Relaxed structures from a DFT study of the reaction Mg-O-H* + AlMe3 → Mg-O-AlMe2* + CH4 (next cycle's ligand exchange; following O-H* + MgCp2 → O-Mg(C5H5)* + CpH and then O-Mg(C5H5)* + H2O → O-Mg(OH)* + CpH; the grafted Mg is bonded to two O and one OH of the surface) on α-cristobalite SiO2(101) with 4.9 single silanols per nm²

They can include metastable forms, forms that only their symmetry keeps from distorting, and reference structures, such as a clean host or a free molecule. Many lattices were held, and may come from another functional. Learned potentials proposed many of the starting structures, and made any amorphous part.

A slab (1 Al, 3 C, 25 H, 1 Mg, 65 O and 32 Si atoms), relaxed in r2SCAN+rVV10 with the first 40 atoms held:
127
Lattice="12.8567 0 0 -2.0524 12.6918 0 0 0 27.5" pbc="T T F"
H 7.08 2.814 6
H 3.353 5.987 6
H -0.375 9.16 6
H 8.755 12.333 6
H 1.73 0.184 6.474
H 10.859 3.357 6.474
H 7.132 6.53 6.474
H 3.405 9.703 6.474
O 5.86 1.102 7.332
O 2.133 4.275 7.332
O 11.262 7.448 7.332
O 7.535 10.621 7.332
Si 6.589 2.542 7.355
Si 2.862 5.715 7.355
Si -0.866 8.888 7.355
Si 8.264 12.061 7.355
Si 2.254 0.295 7.843
O 9.267 0.518 7.773
Si 11.383 3.467 7.843
O 5.539 3.691 7.773
Si 7.656 6.64 7.843
O 1.812 6.864 7.773
Si 3.929 9.813 7.843
O 10.941 10.037 7.773
O 0 2.816 7.898
O 9.129 5.989 7.898
O 5.402 9.162 7.898
O 1.675 12.335 7.898
Si 5.232 0.017 8.345
O 2.383 1.84 8.29
Si 1.505 3.19 8.345
O 11.512 5.013 8.29
Si 10.634 6.363 8.345
O 7.785 8.186 8.29
Si 6.907 9.536 8.345
O 4.058 11.358 8.29
O 7.806 2.577 8.414
O 4.078 5.75 8.414
O 0.351 8.923 8.414
O 9.481 12.096 8.414
Si 9.104 1.721 8.844
Si 5.383 4.897 8.839
O 10.41 2.67 8.867
O 6.68 5.854 8.864
Si 1.649 8.064 8.86
O 2.955 9.017 8.863
Si 10.777 11.235 8.857
O -0.777 12.193 8.866
O 5.284 0.653 9.828
O 10.675 7.013 9.817
O 6.878 10.187 9.831
O 1.544 3.752 9.869
O 8.875 1.147 10.336
O 5.218 4.291 10.322
O 1.456 7.473 10.35
O 10.541 10.666 10.349
O 1.731 11.604 11.114
Si 4.529 0.327 11.206
O 9.247 5.303 11.192
O 0.055 2.118 11.311
Si 0.895 3.502 11.328
Si 10.013 6.731 11.254
O 5.457 8.53 11.278
Si 6.262 9.928 11.301
O 3.536 1.552 11.567
O 8.969 7.909 11.603
O -0.082 4.738 11.666
O 5.256 11.131 11.731
Si 5.72 4.541 11.838
Si 9.396 1.354 11.85
Si 1.942 7.697 11.886
Si 11.068 10.804 11.88
O 10.826 0.643 12.049
O -0.319 10.182 12.013
O 7.182 3.91 12.097
O 3.41 7.05 12.099
O 9.572 2.908 12.242
O 5.824 6.102 12.197
Si 8.73 4.286 12.349
O 2.056 9.253 12.256
O -1.708 12.362 12.324
O 5.642 0.362 12.417
Si 12.359 1.039 12.384
O 11.175 6.733 12.376
Si 4.945 7.45 12.384
O 7.459 9.932 12.385
Si 1.207 10.638 12.365
O 2.038 3.437 12.495
Si 3.45 2.684 12.712
O 8.304 0.648 12.824
O 4.637 3.765 12.755
Si -0.355 5.896 12.769
O 0.905 6.898 12.845
Si 8.751 9.031 12.754
O 10.039 10.001 12.842
Si 5.012 12.324 12.778
O 1.407 11.412 13.714
O 12.513 1.766 13.838
O 8.957 4.991 13.8
O 5.122 8.042 13.878
O 3.598 1.851 14.145
H 9.863 4.956 14.145
O -0.734 5.204 14.197
H 6.022 8.142 14.214
O 8.383 8.311 14.166
H 8.7 7.41 14.303
O 4.58 11.872 14.292
H 6.464 2.287 14.436
H -0.302 4.37 14.409
Mg 2.576 12.656 14.469
H 12.477 1.205 14.617
H 3.951 2.38 14.878
H 5.166 11.98 15.067
C 6.428 2.636 15.479
H 5.646 3.411 15.52
H 7.366 3.193 15.607
H 8.606 0.179 15.95
O 4.843 0.299 16.353
C 7.933 0.023 16.809
Al 6.336 1.249 16.916
H 5.673 11.636 16.884
H 2.304 12.524 17.035
H 8.566 0.229 17.683
C 5.945 1.876 18.742
H 5.071 2.536 18.789
H 6.783 2.439 19.172
H 5.753 1.047 19.436

A slab (1 Al, 3 C, 25 H, 1 Mg, 65 O and 32 Si atoms), relaxed in r2SCAN+rVV10 with the first 40 atoms held:
127
Lattice="12.8567 0 0 -2.0524 12.6918 0 0 0 27.5" pbc="T T F"
H 7.08 2.814 6
H 3.353 5.987 6
H -0.375 9.16 6
H 8.755 12.333 6
H 1.73 0.184 6.474
H 10.859 3.357 6.474
H 7.132 6.53 6.474
H 3.405 9.703 6.474
O 5.86 1.102 7.332
O 2.133 4.275 7.332
O 11.262 7.448 7.332
O 7.535 10.621 7.332
Si 6.589 2.542 7.355
Si 2.862 5.715 7.355
Si -0.866 8.888 7.355
Si 8.264 12.061 7.355
Si 2.254 0.294 7.843
O 9.266 0.518 7.774
Si 11.383 3.467 7.843
O 5.539 3.691 7.774
Si 7.656 6.64 7.843
O 1.812 6.864 7.774
Si 3.929 9.813 7.843
O 10.942 10.037 7.774
O 0 2.816 7.898
O 9.129 5.989 7.898
O 5.402 9.162 7.898
O 1.675 12.335 7.898
Si 5.232 0.017 8.345
O 2.383 1.84 8.29
Si 1.505 3.19 8.345
O 11.512 5.013 8.29
Si 10.634 6.363 8.345
O 7.785 8.186 8.29
Si 6.907 9.536 8.345
O 4.058 11.358 8.29
O 7.806 2.577 8.414
O 4.078 5.75 8.414
O 0.351 8.923 8.414
O 9.48 12.096 8.414
Si 9.104 1.72 8.847
Si 5.383 4.898 8.843
O 10.409 2.672 8.868
O 6.681 5.855 8.864
Si 1.649 8.063 8.858
O 2.954 9.018 8.864
Si 10.777 11.236 8.857
O -0.775 12.193 8.865
O 5.311 0.645 9.83
O 10.661 7.008 9.821
O 6.879 10.201 9.824
O 1.526 3.761 9.863
O 8.881 1.136 10.337
O 5.22 4.317 10.337
O 1.461 7.462 10.345
O 10.542 10.67 10.349
O 1.713 11.657 11.138
Si 4.525 0.375 11.203
O 9.224 5.323 11.223
O 5.449 8.526 11.238
O 0.014 2.147 11.314
Si 0.862 3.526 11.318
Si 9.998 6.747 11.263
Si 6.245 9.93 11.28
O 3.558 1.632 11.498
O -0.106 4.773 11.647
O 8.96 7.936 11.605
O 5.211 11.115 11.712
Si 9.381 1.347 11.86
Si 5.699 4.559 11.862
Si 1.933 7.709 11.881
Si 11.064 10.831 11.88
O -0.326 10.202 12.024
O 10.816 0.66 12.089
O 7.159 3.929 12.142
O 3.403 7.078 12.129
O 9.535 2.905 12.241
O 5.809 6.121 12.24
O 2.056 9.272 12.214
O -1.703 12.391 12.305
O 5.629 0.418 12.434
Si 12.355 1.064 12.412
Si 8.714 4.292 12.371
O 11.158 6.758 12.388
Si 4.94 7.478 12.377
O 7.427 9.948 12.38
Si 1.203 10.653 12.365
O 2.014 3.482 12.474
Si 3.417 2.714 12.693
Si 8.736 9.066 12.746
O 8.271 0.629 12.814
O 4.618 3.785 12.777
Si -0.368 5.917 12.767
O 0.89 6.924 12.843
O 10.021 10.038 12.837
Si 4.973 12.313 12.751
O 1.437 11.37 13.737
O 8.955 4.961 13.834
O 5.165 8.157 13.84
O 12.525 1.76 13.868
O 3.499 1.815 14.063
H 9.868 4.936 14.161
O -0.739 5.218 14.192
H 6.074 8.131 14.174
O 8.347 8.362 14.163
O 4.544 11.819 14.27
H -0.292 4.395 14.42
H 8.767 7.522 14.379
Mg 4.532 0.035 14.463
H 4.741 10.915 14.546
H 0.032 1.231 14.595
H 3.282 2.275 14.936
H 1.533 0.187 15.245
H 2.266 3.614 15.637
C 1.411 0.384 16.32
O 4.491 0.517 16.321
H 3.905 3.781 16.281
C 2.953 3.254 16.418
H 0.516 1.006 16.475
H -0.859 12.105 16.778
H 5.136 0.261 16.983
Al 2.993 1.322 17.084
H 2.527 3.681 17.339
C 3.316 1.241 19.022
H 4.213 1.796 19.325
H 3.441 0.214 19.385
H 2.487 1.668 19.599

A slab (16 H, 1 Mg, 65 O and 32 Si atoms), relaxed in r2SCAN+rVV10 with the first 40 atoms held:
114
Lattice="12.8567 0 0 -2.0524 12.6918 0 0 0 27.5" pbc="T T F"
H 7.08 2.814 6
H 3.353 5.987 6
H -0.375 9.16 6
H 8.755 12.333 6
H 1.73 0.184 6.474
H 10.859 3.357 6.474
H 7.132 6.53 6.474
H 3.405 9.703 6.474
O 5.86 1.102 7.332
O 2.133 4.275 7.332
O 11.262 7.448 7.332
O 7.535 10.621 7.332
Si 6.589 2.542 7.355
Si 2.862 5.715 7.355
Si -0.866 8.888 7.355
Si 8.264 12.061 7.355
Si 2.254 0.294 7.843
O 9.266 0.518 7.774
Si 11.383 3.467 7.843
O 5.539 3.691 7.774
Si 7.656 6.64 7.843
O 1.812 6.864 7.774
Si 3.929 9.813 7.843
O 10.942 10.037 7.774
O 0 2.816 7.898
O 9.129 5.989 7.898
O 5.402 9.162 7.898
O 1.675 12.335 7.898
Si 5.232 0.017 8.345
O 2.383 1.84 8.29
Si 1.505 3.19 8.345
O 11.512 5.013 8.29
Si 10.634 6.363 8.345
O 7.785 8.186 8.29
Si 6.907 9.536 8.345
O 4.058 11.358 8.29
O 7.806 2.577 8.414
O 4.078 5.75 8.414
O 0.351 8.923 8.414
O 9.48 12.096 8.414
Si 9.109 1.721 8.848
O 10.407 2.679 8.866
Si 5.379 4.896 8.854
O 6.681 5.851 8.863
Si 1.649 8.065 8.857
O 2.954 9.019 8.864
Si 10.775 11.235 8.854
O -0.776 12.189 8.865
O 1.513 3.802 9.838
O 10.648 7.014 9.819
O 6.922 10.197 9.815
O 5.291 0.6 9.861
O 8.927 1.146 10.348
O 1.451 7.485 10.35
O 10.524 10.656 10.338
O 5.199 4.342 10.357
O 9.14 5.376 11.215
Si 9.95 6.781 11.247
O 5.398 8.554 11.193
Si 6.215 9.949 11.233
O 1.614 11.713 11.228
Si 4.505 0.395 11.253
O -0.009 2.171 11.252
Si 0.827 3.566 11.279
O 5.195 11.173 11.549
O 3.614 1.698 11.555
O -0.172 4.801 11.59
O 8.932 7.994 11.565
Si 9.349 1.401 11.889
Si 5.62 4.59 11.903
Si 1.883 7.741 11.894
Si 11.008 10.853 11.873
O -0.398 10.202 12.072
O 10.793 0.772 12.23
O 9.462 2.968 12.245
O 7.089 3.982 12.201
O 3.357 7.135 12.171
O 1.991 9.305 12.243
O -1.739 12.424 12.239
O 5.749 6.165 12.259
Si 12.365 1.12 12.398
O 1.959 3.547 12.429
Si 8.643 4.354 12.378
O 11.098 6.777 12.385
Si 4.9 7.533 12.362
O 7.351 9.96 12.383
Si 1.122 10.671 12.421
O 5.581 0.299 12.535
Si -0.424 5.926 12.731
Si 8.679 9.096 12.727
Si 4.989 12.254 12.721
O 8.204 0.673 12.79
Si 3.332 2.748 12.799
O 4.542 3.842 12.831
O 0.831 6.938 12.831
O 9.937 10.1 12.835
O 8.925 5.044 13.831
O 5.156 8.281 13.798
O 1.322 11.336 13.834
O -0.209 1.78 13.864
H 0.719 1.768 14.145
H 9.852 5.026 14.121
O -0.788 5.201 14.148
H 6.071 8.234 14.118
O 8.309 8.344 14.127
O 3.202 1.942 14.154
H 4.882 10.518 14.154
O 4.942 11.488 14.177
H -0.376 4.347 14.325
H 8.669 7.459 14.264
Mg 4.052 0.283 14.367
H 4.148 12.334 15.412
O 5.474 0.221 15.758
H 5.867 0.984 16.19

A slab (1 Al, 2 C, 21 H, 1 Mg, 65 O and 32 Si atoms), relaxed in r2SCAN+rVV10 with the first 40 atoms held:
122
Lattice="12.8567 0 0 -2.0524 12.6918 0 0 0 27.5" pbc="T T F"
H 7.08 2.814 6
H 3.353 5.987 6
H -0.375 9.16 6
H 8.755 12.333 6
H 1.73 0.184 6.474
H 10.859 3.357 6.474
H 7.132 6.53 6.474
H 3.405 9.703 6.474
O 5.86 1.102 7.332
O 2.133 4.275 7.332
O 11.262 7.448 7.332
O 7.535 10.621 7.332
Si 6.589 2.542 7.355
Si 2.862 5.715 7.355
Si -0.866 8.888 7.355
Si 8.264 12.061 7.355
Si 2.254 0.295 7.843
O 9.267 0.518 7.773
Si 11.383 3.467 7.843
O 5.539 3.691 7.773
Si 7.656 6.64 7.843
O 1.812 6.864 7.773
Si 3.929 9.813 7.843
O 10.941 10.037 7.773
O 0 2.816 7.898
O 9.129 5.989 7.898
O 5.402 9.162 7.898
O 1.675 12.335 7.898
Si 5.232 0.017 8.345
O 2.383 1.84 8.29
Si 1.505 3.19 8.345
O 11.512 5.013 8.29
Si 10.634 6.363 8.345
O 7.785 8.186 8.29
Si 6.907 9.536 8.345
O 4.058 11.358 8.29
O 7.806 2.577 8.414
O 4.078 5.75 8.414
O 0.351 8.923 8.414
O 9.481 12.096 8.414
Si 9.104 1.721 8.844
Si 5.382 4.897 8.845
O 10.409 2.672 8.868
O 6.681 5.855 8.863
Si 1.649 8.063 8.858
O 2.954 9.018 8.864
Si 10.778 11.237 8.86
O -0.774 12.192 8.865
O 5.304 0.634 9.834
O 10.662 7.005 9.822
O 6.881 10.194 9.827
O 1.535 3.765 9.859
O 8.871 1.144 10.336
O 5.216 4.319 10.338
O 1.453 7.462 10.343
O 10.551 10.691 10.362
Si 4.508 0.383 11.205
O 9.204 5.322 11.213
O 5.438 8.516 11.233
O 1.7 11.66 11.172
O 0.024 2.126 11.272
Si 0.869 3.512 11.309
Si 9.991 6.739 11.259
Si 6.237 9.918 11.277
O 3.551 1.641 11.494
O -0.12 4.749 11.628
O 8.961 7.936 11.597
O 5.204 11.11 11.696
Si 9.368 1.357 11.858
Si 5.674 4.55 11.873
Si 1.915 7.7 11.883
Si 11.052 10.845 11.901
O 10.806 0.675 12.078
O 3.387 7.075 12.131
O -0.34 10.221 12.07
O 9.518 2.913 12.25
O 7.14 3.928 12.151
O 2.031 9.261 12.226
O 5.789 6.114 12.253
O 5.624 0.413 12.437
Si 12.343 1.082 12.395
Si 8.693 4.299 12.368
O 11.147 6.735 12.388
Si 4.924 7.473 12.377
O 7.412 9.934 12.384
Si 1.198 10.651 12.397
O -1.724 12.401 12.352
O 1.996 3.463 12.48
Si 3.398 2.685 12.737
Si 8.727 9.056 12.745
Si 4.973 12.304 12.739
O 8.264 0.626 12.808
O 4.596 3.773 12.779
Si -0.379 5.885 12.755
O 0.873 6.902 12.837
O 10 10.043 12.842
O 12.466 1.838 13.831
O 8.942 4.987 13.825
O 5.144 8.17 13.834
O 1.46 11.346 13.779
O 3.459 1.822 14.094
H 9.857 4.959 14.146
O -0.736 5.163 14.174
H 6.049 8.131 14.178
O 8.354 8.33 14.156
H -0.382 4.275 14.308
H 8.712 7.447 14.308
O 4.556 11.793 14.256
Mg 4.566 0.068 14.383
H 4.691 10.864 14.482
H 0.103 1.436 14.556
H 3.424 4.772 15.72
Al 3.321 2.216 15.874
H 5.047 4.135 15.944
H 1.218 0.723 16.077
O 4.521 0.862 16.156
H 0.765 2.438 16.282
C 4.003 4.008 16.254
C 1.533 1.686 16.506
H 4.829 0.581 17.016
H 3.945 4.271 17.317
H 1.489 1.548 17.593
